Simulation summary

HSE06 (relaxed in HSE06) predicts that a substitutional fluorine impurity (F_O) in amorphous InGaZnO4 (in place of O that had bonds to Ga (1.90 Å), Zn (2.13 Å) and In (2.18 and 2.25 Å), n-type limit (EF at CBM), ½F2 and ½O2 reservoirs) (remark: a learned potential made the glass; not checked against measurements; one site in one model) has an energy of formation for charge state +1 of -0.70 eV and an energy of formation for charge state -1 of 0.34 eV.
r2SCAN+rVV10 gives Pca21-phase HfO2 with lanthanum on 6.25% of its cation sites, 1.56% of its O sites vacant to compensate and a further 1.56% vacant without compensation (at zero stress, single quasirandom Hf30La2O62 supercell without domain walls, tensor axes: 1 long axis, 3 along P (P = 0 in fluorite)) (remark: not checked against measurements) a stress-form piezoelectric constant (e33) of -1.53 C m⁻², a stress-form piezoelectric constant (e31) of -1.60 C m⁻², a stress-form piezoelectric constant (e32) of -1.56 C m⁻², a stress-form piezoelectric constant (e15) of -0.27 C m⁻² and a stress-form piezoelectric constant (e24) of 0.56 C m⁻².